At the PBE level, ordered Cd₀.₇₅Mg₀.₂₅Se₀.₅Te₀.₅ (space group P3m1, trigonal) shows a volume of 32.3 Å³/atom.
As measured, Co (Fm-3m) has a bulk modulus of 187 GPa (fcc). According to PBE, beta-Co has a bulk modulus of 219 GPa.
At the PET-OMat-S (machine-learned potential) level, CrNbHfN₃ (space group P3m1, trigonal) (remark: not the ground state) shows a formation energy of -1.07 eV/atom.
At the LDA level, LiCaSn₂ (space group F4̄3m, cubic) (remark: doubtful: it includes the strain energy of another functional's geometry) shows a formation energy of -0.33 eV/atom.